Formula & Symmetry & System & Method & Remark & Result \\
\hline
nine-layer rhombohedral BaRuO$_{3}$ & - & -3.6% uniaxial strain along [11-20], other dimensions held & DFT (r2SCAN) & doubtful: the average over energy may be far from the value at the Fermi level itself, and can even change the other way & near-Fermi-level density of states (DOS, window half-width ≈ 0.4 eV) 0.571 states/eV per atom \\
KFeO$_{3}$ & R3 & - & DFT (r2SCAN) & - & lowest zone-centre optic mode frequency (negative when imaginary) 145.0 cm-1 \\
CsCdP & P4/nmm & - & DFT (PBEsol) & without LO-TO splitting & highest Γ-point phonon frequency 247 cm-1 \\
TiCd$_{2}$Sn & P4/mmm & on the lattice of TiAu2Sn & r²SCAN-L & - & near-Fermi-level density of states (DOS, window half-width ≈ 0.2 eV) 0.378 states/eV per atom; mean Fermi velocity ⟨v$_{F}$⟩ 5.252 10⁵ m/s \\
Sr$_{2}$CrNbO$_{6}$ & C2/m & +3% uniaxial strain along [010] & hybrid DFT (HSE06) & not the ground state & magnetic moment per atom 0.30 μ_B/atom \\
MoN2F4 & P-1 & +1.6% uniaxial strain along [100] & r²SCAN+rVV10 & - & largest F–ligand distance in the first coordination shell 2.087 angstrom; average strain perpendicular to the loading direction -0.514 % \\
K$_{2}$Na$_{2}$Mg$_{3}$ZnP$_{4}$ & Fmm2 & - & DFT (r2SCAN) & - & enthalpy of formation -0.71 eV atom⁻¹ \\
CsCd$_{4}$As$_{3}$ & P4/mmm & - & PET-OMAD-S (machine-learned potential) & without LO-TO splitting & highest Γ-point phonon frequency 178 cm-1 \\
Zr$_{4}$N$_{3}$ & R$\bar{3}$m & - & hybrid DFT (HSE06) & - & near-Fermi-level density of states (DOS, window half-width ≈ 0.2 eV) 0.375 states/eV per atom \\
KRbPdH$_{2}$ & Cmcm & - & DFT (PBEsol) & - & bulk elastic modulus 17 GPa \\
MgAuP & P4/nmm & - & TM & - & enthalpy of formation -0.22 eV atom⁻¹ \\
Ga$_{3}$Al$_{2}$AsSb$_{4}$ & R3m & -2.4% uniaxial strain along [0001], other dimensions held & DFT (PBEsol) & - & near-Fermi-level density of states (DOS, window half-width ≈ 0.2 eV) 0.049 states/eV per atom; elastic strain energy 5.547 meV/atom; applied uniaxial stress (σ > 0 for tension) -2.706 GPa \\
Be3Zn2S3Se2 & R3m & - & PET-OMat-S (machine-learned potential) & - & modulus of rigidity (Hill average) 41.26 GPa; polycrystalline Young's modulus (Hill) 104.0 GPa; stiffness matrix element C11 126.1 GPa; stiffness matrix element C12 41.34 GPa; stiffness matrix element C13 39.18 GPa; stiffness matrix element C33 162.3 GPa \\
ZrSn$_{2}$S$_{3}$Se$_{3}$ & P3m1 & -0.75% uniaxial strain along [11-20] & HSE06+D3(BJ) & - & lowest zone-centre optic mode frequency (negative when imaginary) 25.91 cm-1 \\
Ag$_{2}$VPO$_{6}$ & C2/m & +1% biaxial strain in the (010) plane & DFT (r2SCAN) & without LO-TO splitting & highest Γ-point phonon frequency 1058 cm-1 \\
InGa$_{3}$AlSb$_{5}$ & R3m & +1% biaxial strain in the (0001) plane & hybrid DFT (HSE06) & - & calculated energy gap 0.39 eV \\
SrSi & R$\bar{3}$m & on the lattice of SrAl & r²SCAN+D3(BJ) & - & near-Fermi-level density of states (DOS, window half-width ≈ 0.2 eV) 0.584 states/eV per atom; mean Fermi velocity ⟨v$_{F}$⟩ 5.721 10⁵ m/s \\
Cd2Pb2SSe3 & P3m1 & - & DFT (LDA) & - & electron effective mass 0.26 m_0 \\
CaVB4 & P6/mmm & - & hybrid DFT (HSE06) & - & calculated energy gap 0.00 eV \\
MoIr & P4/mmm & on the lattice of VIr & optB88-vdW & without LO-TO splitting & highest Γ-point phonon frequency 220 cm-1 \\
LaCu$_{2}$InO$_{4}$ & P$\bar{3}$m1 & -3% biaxial strain in the (0001) plane & OFR2 & - & atomic volume 15.3 Å3/atom \\
Sn2OBr2 & C2/m & - & rVV10 & without LO-TO splitting & highest Γ-point phonon frequency 564 cm-1 \\
Ir$_{2}$Cu$_{2}$Pt & C2/m & - & hybrid DFT (HSE06) & - & enthalpy of formation -0.03 eV atom⁻¹ \\
Sc$_{2}$Pb & P6$_{3}$/mmc & - & r²SCAN-L & - & enthalpy of formation -0.34 eV atom⁻¹ \\
Rb$_{3}$AuI$_{2}$ & I4/mmm & - & hybrid DFT (HSE06) & - & atomic volume 49.9 Å3/atom \\
Hf$_{4}$Fe & I4/m & at 6 GPa & DFT (r2SCAN) & - & atomic volume 18.7 Å3/atom \\
ScTi & P$\bar{3}$m1 & 4 + 4 superlattice & hybrid DFT (HSE06) & doubtful: it includes the strain energy of another functional's geometry & enthalpy of formation 0.07 eV atom⁻¹ \\
MnIr$_{3}$ & Pm$\bar{3}$m & - & rMS-RPBEl & - & near-Fermi-level density of states (DOS, window half-width ≈ 0.2 eV) 0.959 states/eV per atom; mean Fermi velocity ⟨v$_{F}$⟩ 3.888 10⁵ m/s; spin polarization near E$_{F}$ 59.11 %; maximum spin magnetic moment on a single atom 2.817 μ_B \\
TiTa$_{4}$ & R$\bar{3}$m & -2.4% biaxial strain in the (0001) plane & PBEsol+DMFT & - & maximum dynamically screened moment of a d shell in the paramagnetic state 0.261 μ_B; maximum instantaneous local moment of a d shell 1.624 μ_B; quasiparticle mass enhancement factor m*/m$_{b}$ 1.072 \\
BaSc2Te4 & Cccm & - & hybrid DFT (HSE06) & - & calculated smallest valence-to-conduction band gap at the same k-point 2.362 eV \\
Co$_{2}$Al$_{2}$Si & P$\bar{3}$m1 & -1% uniaxial strain along [0001] & r²SCAN+rVV10 & - & atomic volume 12.5 Å3/atom \\
B$_{3}$P$_{2}$N & P3m1 & - & r²SCAN+SOC & - & calculated smallest valence-to-conduction band gap at the same k-point 1.116 eV \\